{"compound": "Rb3La3NpSe8", "space_group": "R-3m", "method": "r2SCAN+rVV10 shifted to the HSE06 gap", "calculated absorption edge offset above Eg [eV]": 0.11, "absorption threshold for vertical transitions at α = 10 μm⁻¹ [eV]": 3.82, "direct absorption coefficient at 589 nm [per μm]": 0.00, "ideal solar cell efficiency for a 0.5 μm thick absorber with direct absorption only [%]": 7.5}
{"compound": "Au4In2SnBi", "space_group": "Fmmm", "method": "r2SCAN", "Bader volume averaged over Au sites [Å3]": 26.2, "Bader volume averaged over In sites [Å3]": 19.8, "Bader volume averaged over Sn sites [Å3]": 20.6, "Bader volume averaged over Bi sites [Å3]": 24.1}
{"compound": "BiCr2TiO8", "space_group": "Cmmm", "method": "r2SCAN+U", "Im ε_inter at ħω = 3 eV": 3.1, "Im ε_inter at ħω = 5 eV": 5.6}
{"compound": "KNiUSe3", "space_group": "Cmcm", "method": "r2SCAN+rVV10", "formation energy [eV/atom]": -1.26}